Computed values

formula & symmetry & system & theory & remark & result & expt. \\
\hline
Pd4Ag3Cu & C2/m, no. 12 & mercury-on-silver substitution (next to 4 Ag and 8 Pd), 1 in every 12 substituted & r2SCAN meta-GGA & - & a 5.622 Å; lattice parameter b 5.622 Å; c lattice constant 8.303 Å; mean dopant–neighbour distance over the 12 closest atoms 2.845 Å; relative change in volume per atom 0.657 % & - \\
Co3Ga2Ge & Cmmm, no. 65 & - & PBEsol+DMFT & - & largest persistent d-electron local moment in the paramagnet 0.317 μ_B; largest instantaneous d-electron local moment 1.373 μ_B & - \\
Mg8LaAg4 & I4/mmm, no. 139 & - & MACE-MPA-0 (machine-learned potential) & - & incompressibility 47 GPa & - \\
HoOF & R-3m & (0001) surface, 6.3 Å film & HSEsol & - & net magnetization 1.33 μB per atom & - \\
LiC2HO2 (0 1 0) surface & P-1, no. 2 & slab thickness = 14.1 Å & PET-OMAD-S (machine-learned potential) & - & surface energy γ 0.31 J m⁻² & - \\
Cs2MoOBr5 & I4mm & - & SCAN0 & - & computed width of the largest electronic gap close to EF 3.702 eV; computed energy gap between occupied and unoccupied states 3.702 eV; highest spin moment of any atom 0.940 μ_B & - \\
D019 Ti3In & P63/mmc & (10-10) surface, 15.2 Å film & r2SCAN meta-GGA & - & computed energy band gap 0.00 eV & - \\
K2CuNbSe4 (0 1 0) surface & Fddd, no. 70 & slab thickness = 10.0 Å & r2SCAN meta-GGA & - & surface energy γ 0.25 J m⁻² & - \\
La5Ga2 & C2/c, no. 15 & indium-on-gallium substitution, 1 in every 8 substituted & r2SCAN meta-GGA & doubtful: the cells may differ in a second way, such as a distortion that only some of them made, so their differences needn't come from the stated change & D(E) averaged from about 0.4 eV below to about 0.4 eV above EF 1.071 states/eV per atom & - \\
Ca3Ag2Zn & Cmmm & (100) surface, 5.1 Å film & DFT (PBEsol) & - & vacuum work function 2.72 eV & - \\
Sn3Si3N8 & Cc, no. 9 & - & r2SCAN meta-GGA & - & mean electronic dielectric constant ε∞ 4.920; direction-averaged n(0) 2.218 & - \\
TiPdGe & P-62m, no. 189 & niobium-on-palladium substitution, Nb doping level: 16.7% & optB88-vdW & - & D(E) averaged from about 0.4 eV below to about 0.4 eV above EF 0.644 states/eV per atom & - \\
CaPtGeSi2 (1 0 0) surface & I4mm, no. 107 & slab thickness = 10.7 Å & DFT-LDA & - & vacuum work function 4.26 eV & - \\
In4AlAs3Sb2 & R3m & (11-20) surface, 4.4 Å film & HSE12 & - & computed energy band gap 2.24 eV & - \\
Ba2LiAgHfS5 & P-1, no. 2 & - & optB88-vdW & doubtful: it includes the strain energy of another functional's geometry & formation energy referenced to the C2/m phases of Ba2Li2HfS5 and Ba2Ag2HfS5 9.235 meV/atom & - \\
Mo3Al8 & C2/m, no. 12 & gallium-on-aluminum substitution (site 4 of 4), 1 in every 24 substituted & HSE06 hybrid DFT & - & substitutional energy 0.24 eV & - \\
Rb2PBr5 (1 0 0) surface & I4mm, no. 107 & slab thickness = 19.3 Å & r2SCAN meta-GGA & - & ⟨dNN⟩ 2.737 Å; slab thickness between the outermost nuclei 19.27 Å; minimum nearest-neighbour distance 2.239 Å & - \\
rutile SnO2 & P42/mnm & - & TPSS & - & threshold energy for strong absorption (10 per micrometer) 3.358 eV; reflectivity at 589 nm 14.45 %; optical constant n at 589 nm 2.214; absorption index k at 589 nm 0.152; optical constant n at 193 nm 2.327; absorption index k at 193 nm 0.729 & refractive index 2 (at 589 nm) \\
Ba2Ga2SnGeSb6 & Pm, no. 6 & - & optB86b-vdW & - & D(E) averaged from about 0.4 eV below to about 0.4 eV above EF 0.231 states/eV per atom & - \\
Na2ScSbSe3S & Pm, no. 6 & - & DFT (PBEsol) & - & density 4.299 g/cc; ⟨dNN⟩ 2.754 Å; a 6.925 Å; lattice parameter b 3.940 Å; c lattice constant 7.172 Å; angle β between the conventional lattice vectors a and c 108.0 deg & - \\
Y2Au3Ga4Al & C222, no. 21 & zirconium-on-yttrium substitution, 1 in every 6 substituted & PET-MAD-S 1.6 (machine-learned potential) & - & substitutional energy 1.45 eV & - \\
V5GaGe2 & C2/c, no. 15 & neutral vanadium vacancy (6-fold site), pure-element reservoirs, 32-atom supercell & r²SCAN+SOC & doubtful: it includes the strain energy of another functional's geometry & E_form 2.42 eV & - \\
V2TiO5 (0 0 1) surface & Cmcm, no. 63 & slab thickness = 14.6 Å & DFT (PBEsol) & doubtful: the result may have an error that comes from the set-up or the analysis & highest spin moment of any atom 1.456 μ_B & - \\
Cd5Zn2STe6 & P1, no. 1 & bismuth-on-tellurium substitution (site 6 of 6), 1 in every 12 substituted & HSE06 hybrid DFT & doubtful & total magnetic moment per cell 0.999 μ_B & - \\
Sr2IrN2 (0 0 1) surface & I4/mmm, no. 139 & slab thickness = 18.6 Å & DFT (PBEsol) & - & D(E) averaged from about 0.2 eV below to about 0.2 eV above EF 0.699 states/eV per atom & - \\
Sr2Cu2CoO2Se2 (1 0 0) surface & I4/mmm, no. 139 & slab thickness = 3.9 Å & r2SCAN meta-GGA & doubtful: it includes the strain energy of another functional's geometry & surface energy γ 0.69 J m⁻² & - \\
Pd5Au (0 1 0) surface & C2/m, no. 12 & slab thickness = 8.3 Å & HSE12s & - & vacuum work function 4.62 eV & - \\
RbScTl2Cl6 & R3, no. 146 & zinc-on-thallium substitution (site 1 of 2), Zn doping level: 12.5% & HSE06 hybrid DFT & - & computed width of the largest electronic gap close to EF 3.621 eV; total magnetic moment per cell 1 μ_B; highest spin moment of any atom 0.278 μ_B & - \\
LaYBi (1 0 0) surface & P4/nmm, no. 129 & slab thickness = 6.9 Å & r2SCAN meta-GGA & - & surface energy γ 0.95 J m⁻² & - \\
HfZrTiNi4AsP3 & Pm, no. 6 & - & DFT-LDA & doubtful: the average over energy may be far from the value at the Fermi level itself, and can even change the other way & D(E) averaged from about 0.4 eV below to about 0.4 eV above EF 0.387 states/eV per atom & - \\
In2Te & P-3m1, no. 164 & - & HSE12s & - & computed energy band gap 0.00 eV & - \\
BaGa2Al4 & Cmmm, no. 65 & - & MGGAC & doubtful & D(E) averaged from about 0.2 eV below to about 0.2 eV above EF 0.288 states/eV per atom & - \\